Computed values

1. Ba2Mo15Se19 (R-3c, rhombohedral): r²SCAN number of electrons in occupied 5p states per Ba atom 6.0, barycentre of the filled part of the Ba 5p band referenced to the Fermi energy -13.97 eV, number of electrons in occupied 4d states per Mo atom 5.2, barycentre of the filled part of the Mo 4d band referenced to the Fermi energy -2.40 eV, number of electrons in occupied 4p states per Se atom 4.5, barycentre of the filled part of the Se 4p band referenced to the Fermi energy -3.18 eV
2. Y4CBi2 (I4/mmm): r²SCAN+rVV10 nearest-neighbour Y–C distance 2.41 angstrom, nearest-neighbour Y–Bi distance 3.20 angstrom
3. LiGaI3 (P21/m, monoclinic): r²SCAN+rVV10 elastic stiffness constant C46 1.1 GPa
4. Fr4AuI3 (Cmmm): r²SCAN+rVV10 nearest-neighbour Fr–Au distance 3.73 angstrom, nearest-neighbour Fr–I distance 3.84 angstrom